DFT results

| Formula | Space group | System | Theory | Remark | Surface energy [J/m2] |
|---|---|---|---|---|---|
| Cs3HTe2 | P2_1/c | (100) face | r²SCAN+rVV10 | - | 0.24 |
| GaAl31Sb16P16 | C2 | (30-1) face | DFT-r2SCAN | - | 0.98 |
| ThBi2 | Pnma | (210) surface | DFT-r2SCAN | - | 0.70 |
| Bi2O2(SO4) | P2_1/c | (102) face | DFT-r2SCAN | - | 0.43 |
| Hg2CdSeS2 | Cm | (100) face | DFT-r2SCAN | - | 0.23 |
| η-carbide-type Ti3Zn3O | - | (110) face | DFT-r2SCAN | - | 1.89 |
| Sr7MgTa16O48 | Cm | (001) surface | DFT-r2SCAN | - | 1.30 |
| Heusler Ni2NbGa | Fm-3m | (331) surface, no spin | DFT-PBEsol | - | 2.13 |
| AgBiS | Pnma | (001) face | DFT-r2SCAN | perhaps lowered by a distortion | 0.27 |
| Hf2Al | I4/mcm | (110) surface | DFT-r2SCAN | - | 2.14 |
| Mo2AlGe3 | P3212 | (10-12) surface | DFT-r2SCAN | - | 1.93 |
| NaGaSiO4 | Pna2_1 | (010) face | DFT-r2SCAN | - | 1.17 |
| HfZr2 | P6/mmm | (21-31) face | DFT-r2SCAN | - | 2.09 |
| Sc2Ti4O9 | P-3c1 | (0001) surface | DFT-r2SCAN | - | 1.30 |
| rubidium aluminate | Fd-3m | (111) face | DFT-r2SCAN | - | 1.05 |
| BaTeO3 | P21/m | (001) surface | DFT-r2SCAN | - | 0.21 |